Calculated properties

formula	symmetry	system	measured	method	remark	result
Ni5GeSi	P4/mmm	-	-	r²SCAN	-	shear modulus 94 GPa; Young's modulus 244 GPa
hexagonal Mn5Ge3	P63/mcm	(0001)-oriented surface	-	RPBE	on (0001), next to Mn	barrier to splitting gaseous H2 in RPBE 0.052 eV; barrier to splitting adsorbed H2 in RPBE 0.32 eV; transition-state energy for splitting H2 in RPBE 0.05 eV; energy of H2's fragments side by side in RPBE -0.05 eV
tetragonal Pa3LiO8	I4/mmm	-	-	HSE	-	volume 12 Å³ per atom
tetragonal Ag2BaGeS4	I-42m	-	-	r²SCAN	-	formation energy -0.9 eV per atom
orthorhombic Co2Ge	Pnma	-	Co2Ge (hexagonal, P63/mmc): density = 8.91 g/cm³	r²SCAN	-	density 9.30 g/cm³; energy above competing phases 83 meV/atom; cohesive energy 4.43 eV/atom; states at Fermi level 0.58 per eV per atom
triclinic V4O7	P-1	-	-	r²SCAN+U	-	shear modulus 92 GPa; Young's modulus 243 GPa
trigonal GaGeO3	P-31m	-	-	r²SCAN	-	density 5.08 g/cm³; energy above competing phases 44 meV/atom; cohesive energy 4.87 eV/atom
orthorhombic Ga6Cu6Ca	Immm	(010)-oriented surface	-	r²SCAN	-	adsorption energy of whole NH3 in r2SCAN -0.81 eV
hexagonal PtYAs	P63/mmc	-	-	r²SCAN	-	bulk modulus 122 GPa
tetragonal Ag5Cu	P4/mmm	(203)-oriented surface	-	r²SCAN	-	surface energy 1.1 J/m²
trigonal Al2Rb2Sb2O7	P-3m1	-	-	r²SCAN+rVV10	-	density 4.19 g/cm³; energy above competing phases -39 meV/atom; cohesive energy 5.03 eV/atom
orthorhombic Ga4Co2Mn	Immm	-	-	r²SCAN	-	bulk modulus 122 GPa
tetragonal Nb5Ge3	I4/mcm	(211)-oriented surface	-	r²SCAN+rVV10	-	surface energy 2.6 J/m²
AgSbTe	C2/m	-	-	r²SCAN+rVV10	-	magnetic moment 0.0 μB per atom
HfZr4C5	I4/mmm	(110) surface	-	GGA-PBEsol	-	surface energy 1.9 J/m²
monoclinic Sn3Zn3Cu6Se4S8	Cm	Ti_Cu center	-	the study of a defect (r²SCAN, along one configuration coordinate)	-	width of the defect's emission band at half its height, at 300 K 0.23 eV; defect's Huang-Rhys factor 6.0
triclinic V2Ba2O7	P-1	Bi_V center	-	the study of a defect (r²SCAN, against HSE06's band edges)	-	defect's formation energy in mid-gap, under the growth that favours it 3.11 eV
Cu8TiSn3S12	P1	-	-	B3LYP	-	density 4.25 g/cm³; energy above competing phases 8 meV/atom
Th3ScN	Pm-3m	(211) surface	-	r²SCAN	-	work function 3.2 eV
orthorhombic In2BiSe4I	Pnma	-	-	G0W0 with spin-orbit coupling	-	calculated band gap 2.0 eV
DyScSb	P4/nmm	-	-	r²SCAN+rVV10	-	elongation of the equilibrium shape 1; flatness of the equilibrium shape 1.139; mean surface energy of the equilibrium shape 1.21 J/m²; formation energy of a 5 nm particle -0.779 eV per atom; sphericity of the equilibrium shape 0.93
tetragonal TlZrMg2	P4/mmm	-	-	r²SCAN	-	volume 22 Å³ per atom
hexagonal In3MgSc5	P63/mcm	(10-10)-oriented surface	-	r²SCAN	on the ScMgIn side of (10−10), with the saddle 0.07 eV below the gas	barrier to splitting gaseous H2 in r2SCAN 0 eV
monoclinic GaPt2Ca2	C2/c	(11-1)-oriented surface	-	RPBE	-	adsorption energy of O by RPBE -1.35 eV; adsorption energy of OH by RPBE -1.59 eV; adsorption energy of O less that of OH by RPBE 0.24 eV